Simulation summary

* orthorhombic Ga1 Ti2 [Cmcm]: HSE density of states N(E) averaged over approximately EF ± 0.2 eV 0.515 states/eV per atom
* Sr3Ca4 [I4/mmm], (101) surface, 9.0 Å film: r²SCAN density of states N(E) averaged over approximately EF ± 0.2 eV 1.409 states/eV per atom
* monoclinic Au4 Hf1 Sc1 [C2/m], (010) surface, t_film = 3.5 Å: HSE12s density of states N(E) averaged over approximately EF ± 0.2 eV 0.593 states/eV per atom
* Ca3RhIn3Ge2 [P-62m], (10-10) surface, 19.0 Å film: r²SCAN density of states N(E) averaged over approximately EF ± 0.2 eV 0.623 states/eV per atom
* Hf3Co2Au3 [P-62m], (10-10) surface, 18.0 Å film: HSE density of states N(E) averaged over approximately EF ± 0.2 eV 0.427 states/eV per atom
* orthorhombic Hf1 Ru1 Si1 [Pnma], (010) surface, t_film = 8.1 Å: GGA-PBEsol density of states N(E) averaged over approximately EF ± 0.2 eV 0.815 states/eV per atom
* orthorhombic Pt1 Zn3 [Pmmn], (100) surface, t_film = 8.7 Å: GGA-PBEsol density of states N(E) averaged over approximately EF ± 0.2 eV 0.331 states/eV per atom
* tetragonal Ag1 Al3 [P4/nmm], (110) surface, t_film = 4.1 Å: r²SCAN+SOC density of states N(E) averaged over approximately EF ± 0.2 eV 0.441 states/eV per atom
* rhombohedral N2 Sc1 Zr1 [R-3m], (11-20) surface, t_film = 8.0 Å: HSE12s (remark: doubtful) density of states N(E) averaged over approximately EF ± 0.2 eV 0.365 states/eV per atom
* tetragonal Ge2 Ni2 Sr1 [I4/mmm], (101) surface, t_film = 15.3 Å: vdW-DF2 density of states N(E) averaged over approximately EF ± 0.2 eV 0.537 states/eV per atom
* tetragonal B1 Co5 Si2 [I4/mcm], (101) surface, t_film = 3.8 Å: r²SCAN density of states N(E) averaged over approximately EF ± 0.2 eV 0.443 states/eV per atom, spin polarization around the Fermi energy -22.04 %, maximum local spin moment 1.708 μB
* monoclinic Al2 Sc3 Zn4 [C2/m], (010) surface, t_film = 6.5 Å: HSE density of states N(E) averaged over approximately EF ± 0.2 eV 0.434 states/eV per atom
* Mg3Y2Sc [P4/mmm], (110) surface, 5.2 Å film: mTASK density of states N(E) averaged over approximately EF ± 0.2 eV 0.989 states/eV per atom
* triclinic Ag13 In2 [P-1], (110) surface, t_film = 7.8 Å: TM (remark: doubtful) density of states N(E) averaged over approximately EF ± 0.2 eV 0.396 states/eV per atom
* orthorhombic Ag1 Cu1 Ni1 Sn1 [Ama2], (010) surface, t_film = 8.9 Å: GGA-PBEsol (remark: doubtful) density of states N(E) averaged over approximately EF ± 0.2 eV 0.523 states/eV per atom
* cubic Mo1 V1 [Fd-3m], (110) surface, t_film = 17.2 Å: GGA-PBEsol density of states N(E) averaged over approximately EF ± 0.2 eV 0.917 states/eV per atom
* Al2 Ba3 Sn2, film, in (100) orientation,, ~11 Å thick: rev-vdW-DF2 density of states N(E) averaged over approximately EF ± 0.2 eV 0.939 states/eV per atom
* MoVS4 [Cm], sheet, 1 layer: HSE12 density of states N(E) averaged over approximately EF ± 0.2 eV 0.238 states/eV per atom
* C14 Laves phase Mg2Eu, (10-10) surface, t_film = 5.4 Å: HSE density of states N(E) averaged over approximately EF ± 0.2 eV 0.725 states/eV per atom, spin polarization around the Fermi energy 5.97 %, maximum local spin moment 7.121 μB
* SrLaIr2Ga2 [P-3m1]: HSEsol density of states N(E) averaged over approximately EF ± 0.2 eV 0.542 states/eV per atom
* hexagonal Sn1 Yb1 Zn1 [P63mc], (10-10) surface, t_film = 8.0 Å: HSE (remark: doubtful) density of states N(E) averaged over approximately EF ± 0.2 eV 0.555 states/eV per atom
* orthorhombic B1 Pt2 [Fddd], (010) surface, t_film = 8.6 Å: GGA-PBEsol (remark: doubtful) density of states N(E) averaged over approximately EF ± 0.2 eV 0.342 states/eV per atom
* tetragonal Nb1 Si1 Y1 [P4/nmm], (100) surface, t_film = 5.9 Å: r²SCAN density of states N(E) averaged over approximately EF ± 0.2 eV 1.125 states/eV per atom
* tetragonal Ag5 Ca1 Mg1 [I-4m2], (100) surface, t_film = 10.6 Å: GGA-PBEsol (remark: doubtful) density of states N(E) averaged over approximately EF ± 0.2 eV 0.378 states/eV per atom